V-phase Ni4Ti4Si7, (100) facet, non-spin-polarized by r2SCAN -> electron work function 4.87 eV